Computed values

r2SCAN+U+rVV10 predicts that Mn2ZrF8·6H2O (space group C2/c, #15) has an electron density-of-states effective mass of 25 m₀, an effective conduction band density of states (300 K) of 3.1e+21 cm^-3, a spacing of the two lowest conduction bands in the spin channel of the CBM of 0.00 eV, a hole effective mass of 40 m₀, a hole density-of-states effective mass of 22 m₀ and an effective density of states in the valence band at room temperature of 2.6e+21 cm^-3.

DFT (r2SCAN) gives LiCu2SbS4 (space group I-42m, #121) an electron density-of-states effective mass of 0.18 m₀, an effective conduction band density of states (300 K) of 1.9e+18 cm^-3, an E_CB2 − E_CB1 of 1.60 eV, a hole effective mass of 0.84 m₀, a hole density-of-states effective mass of 1.9 m₀ and an effective density of states in the valence band at room temperature of 6.4e+19 cm^-3.

DFT (r2SCAN) predicts that double perovskite Ba2YTaO6 (space group Fm-3m, #225) has an electron density-of-states effective mass of 2.5 m₀, an effective conduction band density of states (300 K) of 9.7e+19 cm^-3, an E_CB2 − E_CB1 of 0.00 eV, a hole effective mass of 2.2 m₀, a hole density-of-states effective mass of 7.2 m₀ and an effective density of states in the valence band at room temperature of 4.9e+20 cm^-3.

r2SCAN+rVV10 predicts that C7H10Al3FNO12P3 (space group P-1) has an electron density-of-states effective mass of 16 m₀, an effective conduction band density of states (300 K) of 1.6e+21 cm^-3, an E_CB2 − E_CB1 of 0.15 eV, a hole density-of-states effective mass of 18 m₀, an effective density of states in the valence band at room temperature of 1.9e+21 cm^-3 and an energy offset between the first and second valence bands of 0.00 eV.

r2SCAN+rVV10 predicts that C14H12CoN8 (space group P-1, #2) has an electron density-of-states effective mass of 5.0 m₀, an effective conduction band density of states (300 K) of 2.8e+20 cm^-3, a spacing of the two lowest conduction bands in the spin channel of the CBM of 0.06 eV, a separation between the spin-up and spin-down conduction band minima of 0.47 eV, a hole effective mass of 18 m₀ and a hole density-of-states effective mass of 7.0 m₀.

DFT (r2SCAN) gives Rb3Sr2RhO6 (space group C2/m, #12) an electron density-of-states effective mass of 4.4 m₀, an effective conduction band density of states (300 K) of 2.3e+20 cm^-3, a spacing of the two lowest conduction bands in the spin channel of the CBM of 0.04 eV, a separation between the spin-up and spin-down conduction band minima of 1.72 eV, a hole effective mass of 9.7 m₀ and a hole density-of-states effective mass of 10 m₀.

r2SCAN+U gives NiU2O6 (space group P321, #150) an electron density-of-states effective mass of 16 m₀, an effective conduction band density of states (300 K) of 1.6e+21 cm^-3, a spacing of the two lowest conduction bands in the spin channel of the CBM of 0.00 eV, a separation between the spin-up and spin-down conduction band minima of 0.01 eV, a hole density-of-states effective mass of 22 m₀ and an effective density of states in the valence band at room temperature of 2.7e+21 cm^-3.

DFT (r2SCAN) predicts that LiSr2BiO (space group P4/mmm) has an electron density-of-states effective mass of 0.18 m₀, an effective conduction band density of states (300 K) of 2e+18 cm^-3, an E_CB2 − E_CB1 of 1.39 eV, a hole effective mass of 0.14 m₀, a hole density-of-states effective mass of 0.25 m₀ and an effective density of states in the valence band at room temperature of 3.2e+18 cm^-3.

r2SCAN+U gives SrFeTeO6 (space group C2, #5) an electron density-of-states effective mass of 1.8 m₀, an effective conduction band density of states (300 K) of 6e+19 cm^-3, a spacing of the two lowest conduction bands in the spin channel of the CBM of 3.89 eV, a separation between the spin-up and spin-down conduction band minima of 1.25 eV, a hole effective mass of 6.7 m₀ and a hole density-of-states effective mass of 5.8 m₀.

r2SCAN+U predicts that KUTiO5 (space group C2/c, #15) has an electron density-of-states effective mass of 4.1 m₀, an effective conduction band density of states (300 K) of 2.1e+20 cm^-3, a spacing of the two lowest conduction bands in the spin channel of the CBM of 0.03 eV, a hole density-of-states effective mass of 38 m₀, an effective density of states in the valence band at room temperature of 6e+21 cm^-3 and a splitting between the top valence band and the next same-spin band of 1.19 eV.

r2SCAN+rVV10 predicts that Ge(SO4)2 (space group C2/m, #12) has an electron density-of-states effective mass of 0.94 m₀, an effective conduction band density of states (300 K) of 2.3e+19 cm^-3, an E_CB2 − E_CB1 of 3.79 eV, a hole effective mass of 7.2 m₀, a hole density-of-states effective mass of 10 m₀ and an effective density of states in the valence band at room temperature of 8.1e+20 cm^-3.

DFT (r2SCAN) predicts that KNiNpS3 (space group Cmcm, #63) has an electron density-of-states effective mass of 9.5 m₀, an effective conduction band density of states (300 K) of 7.4e+20 cm^-3, a spacing of the two lowest conduction bands in the spin channel of the CBM of 0.34 eV, a hole effective mass of 2.3 m₀, a hole density-of-states effective mass of 5.7 m₀ and an effective density of states in the valence band at room temperature of 3.4e+20 cm^-3.

r2SCAN+U gives SrCrO3 (space group P21/m, #11) an electron density-of-states effective mass of 13 m₀, an effective conduction band density of states (300 K) of 1.1e+21 cm^-3, a spacing of the two lowest conduction bands in the spin channel of the CBM of 0.00 eV, a hole effective mass of 3.7 m₀, a hole density-of-states effective mass of 4.9 m₀ and an effective density of states in the valence band at room temperature of 2.7e+20 cm^-3.

DFT (r2SCAN) gives ScCmO3 (space group Pnma, #62) an electron density-of-states effective mass of 2.9 m₀, an effective conduction band density of states (300 K) of 1.3e+20 cm^-3, a spacing of the two lowest conduction bands in the spin channel of the CBM of 0.15 eV, a hole effective mass of 6.8 m₀, a hole density-of-states effective mass of 15 m₀ and an effective density of states in the valence band at room temperature of 1.4e+21 cm^-3.

DFT (r2SCAN) predicts that Li2LaInO4 (space group I-42m, #121) has an electron density-of-states effective mass of 0.55 m₀, an effective conduction band density of states (300 K) of 1e+19 cm^-3, an E_CB2 − E_CB1 of 1.73 eV, a hole effective mass of 3.6 m₀, a hole density-of-states effective mass of 8.6 m₀ and an effective density of states in the valence band at room temperature of 6.3e+20 cm^-3.

DFT (r2SCAN) gives Na3CeSm2S6 (space group C2/m) an electron density-of-states effective mass of 1.1 m₀, an effective conduction band density of states (300 K) of 2.7e+19 cm^-3, a spacing of the two lowest conduction bands in the spin channel of the CBM of 0.17 eV, a separation between the spin-up and spin-down conduction band minima of 0.06 eV, a hole density-of-states effective mass of 21 m₀ and an effective density of states in the valence band at room temperature of 2.4e+21 cm^-3.